First-principles data

crystal & case & theory & remark & result \\
\hline
OH* → H* + O* on Pt(111) & - & rev-vdW-DF2 & - & O-H distance in the transition state (breaking bond) 1.64 Å; magnitude of the transition state's imaginary frequency (rigid slab) 758 cm-1; net Bader charge on the adsorbate in the transition state -0.49 e; zero-point correction to the forward barrier -0.15 eV \\
one arsenic atom incorporated on the nickel sublattice of NiSi at 0.5 Å below the Ni/Si-terminated (111) face & axis convention b < a < c, As relaxes away from the substitutional site & r²SCAN+rVV10 on rescaled rev-vdW-DF2 geometries & the same calculation in rev-vdW-DF2 missed its lab check on pure metals; reference state: metastable, as a structure with a displaced host atom lies over 1 eV lower & segregation energy (from the like site 4.0 Å deep, negative if this site is favored) -2.86 eV \\
amorphous In-Ga-Zn-O (In:Ga:Zn = 3:1:2) & In atom (neighbours O at 2.10, 2.11, 2.14, 2.19 and 2.33 Å; nearest metal Zn at 2.90 Å; 1.91 Å from the defect) at an O vacancy (charge +1; the missing O was bonded to 2 In, 1 Ga and 1 Zn; nearest metals In at 1.7 Å, In at 1.9 Å, Ga at 2.2 Å, Zn at 3.0 Å and Ga at 3.4 Å) & DFT-r2SCAN & a learned potential made the glass; it may ionize in a larger cell; this form is never the stable one in HSE06 & net s spin on the atom (in its PAW sphere) 0.031 electrons; net p spin on the atom (in its PAW sphere) 0.035 electrons; net d spin on the atom (in its PAW sphere) 0.011 electrons \\
the gas-phase dissociative electron attachment e⁻ + SiH(SiH3)2 → Si(SiH3)2⁻ + H & - & ωB97M-V//ωB97X-D3(BJ) & not checked against measurements & thermochemical threshold energy at 0 K 1.00 eV \\
amorphous In-Ga-Zn-O (In:Ga:Zn = 3:2:1) & O atom (bonded to 3 In and 1 Ga; 3.38 Å from the defect) at an O vacancy holding one H (charge +1; as H on metal; the missing O was bonded to 2 In and 2 Ga; nearest metals In at 2.0 Å, Ga at 2.3 Å, In at 2.3 Å, Ga at 2.4 Å and In at 2.9 Å) & LAK on r²SCAN geometries & such values missed their lab check; a learned potential made the glass; the sign means little, as η is near 1 & quadrupole coupling C_Q of ¹⁷O -2.72 MHz \\
amorphous In-Ga-Zn-O (In:Ga:Zn = 5:1:6) & Ga atom (neighbours O at 1.85, 1.86 and 1.87 Å; H at 1.63 Å; nearest metal In at 3.02 Å; 1.63 Å from the defect) at an O vacancy holding one H (charge +1; as H on metal; the missing O was bonded to 1 In, 1 Ga and 1 Zn; nearest metals Zn at 1.8 Å, Ga at 2.0 Å, In at 2.7 Å, Zn at 3.3 Å and Zn at 3.4 Å) & HSE06 ΔSCF on r²SCAN geometries & not checked against measurements; a learned potential made the glass; without the cell's charged background, about 0.2 eV higher per unit of positive charge & core-level Ga 2p binding-energy shift (relative to its element's mean in the defect-free film) 0.16 eV \\
α-cristobalite SiO2(101) with 4.9 single silanols per nm² & Hf atom (in Cl2HHfS; bonded to 2 Cl and S, and to 2 O of the surface) of the adsorbed product of the step O-HfCl3* + H2S → O-HfCl2(SH)* + HCl (earlier: HfCl4 binds at O-H and loses Cl as HCl), coverage 0.61 per nm² & PBEsol ΔSCF on r²SCAN+rVV10 geometries & not checked against measurements; the product may have lower forms; less sure for a transition metal in a compound & core-level Hf 4f7/2 binding-energy shift (relative to Hf bonded to 4 Cl in gaseous HfCl4) -1.30 eV \\
the reactant complex of the gas-phase oxidative addition Ir(C2H4)Cp + CH3OH → IrH(C2H4)(CH3O)Cp & singlet & ωB97X-D3(BJ) & - & entropy at 298 K and 1 bar relative to the separated reactants -167.7 J/(mol K); total Hirshfeld charge on the first reactant's atoms -0.20 e \\
second intermediate in the aqueous cleavage of the Si-N bond of Si(OH)3-NHSiH3 (a cluster model of silicon nitride) by water (helped by ethylenediamine) & 3 further explicit waters, etchant at 1 mol/L, associative path; at this point: adduct & B3LYP-D4/C-PCM & - & Si-N distance (bond to the leaving group) 2.084 Å \\
one Sc-for-Si substitution 4.5 Å deep in CoSi$_{2}$(111) with Si termination & - & RPBE on rescaled rev-vdW-DF2 geometries & the same calculation in rev-vdW-DF2 missed its lab check on pure metals; the thin clean slab is slightly more stable with its upper planes slid & substitution energy (Sc taken from solid Sc, Si returned to solid Si) 0.45 eV; segregation energy (from the like site 6.1 Å deep, negative if this site is favored) 0.03 eV \\
dissociation of an isolated InCl$_{2}$Br molecule into InClBr and Cl⁻ upon capture of a free electron & - & CCSD(T)//ωB97X-D3(BJ) & not checked against measurements & thermochemical threshold energy at 0 K 0.14 eV \\
capture of a free electron by vapor-phase GaCl$_{2}$(OH$_{2}$) with dissociation to GaCl$_{2}$⁻ + H$_{2}$O & - & PBE0-D3(BJ)//ωB97X-D3(BJ) & not checked against measurements & thermochemical threshold energy at 0 K -2.40 eV \\
BN_ads → B_ads + N_ads step on Si-terminated TiSi$_{2}$(111) with the C54 structure & - & harmonic transition-state theory on RPBE//rev-vdW-DF2 & the surface itself rearranges; the barrier may be too low, as DFT didn't follow the whole path & log10 of the forward rate constant in s⁻¹ (200 °C) -0.9; log10 of the forward rate constant in s⁻¹ (300 °C) 1.6; log10 of the forward rate constant in s⁻¹ (400 °C) 3.3; log10 of the backward rate constant in s⁻¹ (300 °C, per site at unit coverages) 0.9 \\
amorphous In-Ga-Zn-O (In:Ga:Zn = 1:3:6) & O atom (bonded to 2 In and 2 Zn; 3.97 Å from the defect) at an O vacancy (charge 0; the missing O was bonded to 1 Ga and 3 Zn; nearest metals Zn at 1.5 Å, Ga at 1.5 Å, Zn at 2.0 Å, Zn at 2.3 Å and Zn at 3.4 Å) & DFT-r2SCAN & not checked against measurements; a learned potential made the glass; with the core hole its sign may differ & initial-state O 1s binding-energy shift (relative to its element's mean in the defect-free film) -0.12 eV; initial-state O 1s binding-energy shift (relative to the same atom without the defect) -0.04 eV \\
gaseous CNMe & name: methyl isocyanide & binary-encounter-Bethe (BEB) theory on Hartree-Fock orbitals with an ωB97M-V threshold & not checked against measurements & total electron-impact ionization cross section at 12 eV 0.0395 Å²; total electron-impact ionization cross section at 15 eV 0.563 Å²; total electron-impact ionization cross section at 20 eV 1.70 Å²; total electron-impact ionization cross section at 30 eV 3.67 Å²; total electron-impact ionization cross section at 50 eV 5.45 Å²; total electron-impact ionization cross section at 70 eV 5.92 Å² \\
clean Si0.5Ge0.5(001)-2×1 & band of the bend of SiH bonded to two Ge and Si (2 modes per cell) at the reacting site after the step SiH2Cl2(g) → SiHCl2* + H* (at the two atoms of one dimer (bare Si and bare Si)), cell area 2.5 nm² & DFT-PBEsol & not checked against measurements; the product may have lower forms & infrared intensity (per cell, field normal to the surface) 1.0 km/mol \\
scission of surface-bound Mo(CH$_{2}$CHCH$_{2}$)(CO) into surface-bound Mo(CO) and CH$_{2}$CHCH$_{2}$ on Mo(110) & - & rev-vdW-DF2 & - & Mo-C distance in the transition state (breaking bond) 2.90 Å; magnitude of the transition state's imaginary frequency (rigid slab) 111 cm-1; net Bader charge on the adsorbate in the transition state -1.82 e; zero-point correction to the forward barrier -0.04 eV \\
the reaction H2* → 2 H* on Al-terminated θ-CuAl2(001) precovered with 8.2 CH3 per nm² & 1.46 nm² cell & harmonic transition-state theory on rev-vdW-DF2 & this method missed its lab check on clean surfaces' barriers; the surface itself rearranges & log10 of the forward rate constant in s⁻¹ (200 °C) 1.0; log10 of the forward rate constant in s⁻¹ (300 °C) 2.5; log10 of the forward rate constant in s⁻¹ (400 °C) 3.5; log10 of the backward rate constant in s⁻¹ (300 °C, per site at unit coverages) 2.9; log10 of the reaction probability per collision from the gas (300 °C, if the layer doesn't block it) -9.2 \\
polar Pca2₁ phase of ZrO$_{2}$ with 3.12 cat.% Sn & zero pressure, one Zr$_{31}$SnO$_{64}$ SQS & DFT-r2SCAN & not checked against measurements & calculated band gap (counting any defect levels) 4.24 eV \\
layered hexagonal (held flat) AlN with Ga on 16.7% of the cation sites & stress-free, one quasi-random Al40Ga8N48 cell & HSE06 on r²SCAN+rVV10 geometries & not checked against measurements & highest filled level relative to the wurtzite phase's (aligned at the anions) 1.10 eV; lowest empty level relative to the wurtzite phase's (aligned at the anions) 0.25 eV \\
isolated slab with 8 metal-atom layers built from bulk ferroelectric Pca21 ZrO$_{2}$ in the (100) orientation & bulk P ∥ c, clean slab & r²SCAN+rVV10 & not checked against measurements & surface stress along the cell's 5.06 Å edge (positive if tensile) 0.89 N/m; surface stress perpendicular to the cell's 5.06 Å edge (positive if tensile) 0.83 N/m; magnitude of the shear surface stress along the cell's 5.06 Å edge 5.46 N/m \\
gaseous BH(OEt) & name: ethoxohydridoboron & ωB97M-V//ωB97X-D3(BJ) & - & B 2p share of the orbital emptied by vertical ionization 52 %; B 2s share of the orbital emptied by vertical ionization 22 %; O 2p share of the orbital emptied by vertical ionization 10 %; H 1s share of the orbital emptied by vertical ionization 6 %; share of the orbital emptied by vertical ionization that lies outside the free atoms' occupied shells 9 %; root-mean-square radius of the orbital emptied by vertical ionization 1.4 Å \\
monolayer α-In$_{2}$Se$_{3}$ & biaxial strain of +1%, optimized from a polar starting geometry, lower metal four-coordinate and upper metal six-coordinate & DFT (LDA) & not checked against measurements & lattice constant 4.024 Å; thickness between its outer atomic planes 6.65 Å; height of the middle anion above the metals' mean 0.434 Å; out-of-plane 2D polarization (positive upward) -11.06 pC/m; electrostatic potential step (vacuum above minus below) -1.249 V; mean in-plane 2D stress (positive if tensile) 0.96 N/m \\
TiN(001)/m-HfO$_{2}$(010)/TiN(001) (+3.7 O/nm²) & mean line of the regular Ti atoms inside the electrode in a stack & PBEsol on r²SCAN geometries & one small model of the interface & standard deviation over atoms of the initial-state Ti 2p shift 0.02 eV \\